Simulation summary

According to transition-state theory on HSE06-D3(BJ)//r2SCAN+rVV10, the reaction OH* + Hthd → thd* + H2O (Hthd = 2,2,6,6-tetramethyl-3,5-heptanedione (enol)) on amorphous SiO$_2$ film surface with an areal OH density of 4.1/nm² (1.45 nm² supercell, gas pressure 10 Pa) (remark: r2SCAN+rVV10 missed its lab check on sticking probabilities; one patch of a glass that a learned potential made; the slab has a lower form) has a Arrhenius activation energy of the reaction from the adsorbed state (250 °C) of 1.29 eV, a log10 of the rate constant of the reaction from the adsorbed state in s⁻¹ (250 °C) of -0.5, a log10 of the reverse rate constant in s⁻¹ (250 °C) of 6.0 and a log10 of the reaction probability per collision (250 °C) of -7.2.
According to transition-state theory on optB88-vdW//r2SCAN+rVV10, the reaction N-H* + HfCp2Me2 → N-Hf(C5H5)2Me* + CH4 (HfCp2Me2 = bis(cyclopentadienyl)dimethylhafnium) at a full inhibitor layer of acetic acid (bound by AcOH + NH2* → C2H3O2* + NH3; 4.3 per nm²) on a-Si$_3$N$_4$ surface bearing 4.3 NH$_2$ groups and 4.3 NH groups per nm² (1.16 nm² supercell, gas pressure 10 Pa) (remark: not checked against measurements; from a constrained structure, not a true saddle; its edge-sharing tetrahedra may be unusually reactive; one patch of a glass that a learned potential made; the slab has a lower form; with estimated vibrations) has a Arrhenius activation energy of the reaction from the adsorbed state (250 °C) of 1.87 eV, a log10 of the rate constant of the reaction from the adsorbed state in s⁻¹ (250 °C) of -7.1, a log10 of the reverse rate constant in s⁻¹ (250 °C) of 8.4 and a log10 of the reaction probability per collision (250 °C) of -15.6.
According to transition-state theory on r2SCAN+rVV10, the reaction Hf(NMe2)4 → C8H23HfN4* + H* (by C-H scission; Hf(NMe2)4 = tetrakis(dimethylamido)hafnium) at a full inhibitor layer of thiophene (bound by thiophene → C4H4S*; 2.5 per nm²), less one molecule per cell, on bare Ru(0001) (1.57 nm² cell, gas at 10 Pa) (remark: not checked against measurements; with estimated vibrations) has a Arrhenius activation energy of the reaction from the adsorbed state (250 °C) of 0.42 eV, a log10 of the prefactor of the reaction from the adsorbed state in s⁻¹ (250 °C) of 13.1, a log10 of the rate constant of the reaction from the adsorbed state in s⁻¹ (250 °C) of 9.0, a log10 of the reverse rate constant in s⁻¹ (250 °C) of 4.8 and a log10 of the reaction probability per collision (250 °C) of 0.0.